Computed values

Q: What does LAK on r²SCAN geometries give for an O atom (bonded to 2 Ga and 2 Zn; 3.79 Å from the defect) at an O vacancy holding one H (charge +1; as H on metal; the missing O was bonded to 1 In and 2 Zn; nearest metals Zn at 1.5 Å, Zn at 1.6 Å, In at 2.5 Å, Ga at 2.9 Å and Zn at 3.4 Å) in low-density a-InGaZnO4 (ρ = 5.53 g/cm³) (remark: such values missed their lab check; a learned potential made the glass)?
A: The ¹⁷O quadrupole coupling constant (C_Q) is -2.27 MHz.